Simulation summary

Q: What does r2SCAN give for the (11-20) face of IrScBiO6 [No. 146]?
A: The surface energy is 0.8 J/m2.

Task: estimate the r2SCAN result for InMo2N3 [P-6m2].
Answer: density 8.12 g/cm³, energy above competing phases 77 meV/atom, cohesive energy 5.05 eV/atom and states at Fermi level 0.32 per eV per atom

Task: estimate the r2SCAN+DMFT at 600 K with a fixed double counting, paramagnetic result for Mn2YSi2 [No. 139] (double counting: fixed, bands: r2scan, kelvin: 600).
Answer: paramagnet's gap by DMFT 0.0 eV, paramagnet's largest lasting local moment along one axis by DMFT 1.82 μB and largest instantaneous local moment along one axis by DMFT 2.53 μB

Task: estimate the r2SCAN result for Be2SiO2NF [No. 11].
Answer: volume 9 Å³/atom

Task: estimate the HSE06+D3 result for a neutral vacancy on the sulfur sublattice in antimony sulfide (Sb2S3) [No. 62].
Answer: energy of a vacancy of the most electronegative element 1.95 eV and change of the net moment by a vacancy 0.00 μB

Task: estimate the r2SCAN result for the (0001) face of rubidium auride (RbAu) [No. 194].
Answer: surface energy 0.2 J/m2

Q: What does HSE06 give for K2Ag4Te2Se [C2/m]?
A: The calculated least direct gap is 0.56 eV and the calculated band gap with spin-orbit coupling is 0.50 eV.

Q: What does r2SCAN give for Pd7Ge [No. 225]?
A: The density is 11.44 g/cm³, the energy above competing phases is 48 meV/atom, the cohesive energy is 4.26 eV/atom and the states at Fermi level is 1.21 per eV per atom.

Task: estimate the r2SCAN result for HfMnZn2 [P21/m] (no spin).
Answer: density 10.29 g/cm³, cohesive energy 3.24 eV/atom and states at Fermi level 0.541 per eV per atom

Task: estimate the derived from the RPA on the spins' coupling (on r2SCAN+U's orbitals) result for Co5NiO12 [No. 12].
Answer: lead of the best antiparallel order over parallel spins by the RPA 55 meV per magnetic atom

Q: What does r2SCAN give for the (012) face of Sc3CaO5 [No. 63]?
A: The surface energy is 1.3 J/m2.

Task: estimate the G0W0 from r2SCAN (with r2SCAN's spin-orbit coupling added) result for SrSeS2 [No. 113].
Answer: calculated least direct gap by G0W0 with spin-orbit coupling 2.71 eV and calculated excess of the least direct gap over the band gap by G0W0 with spin-orbit coupling 0.00 eV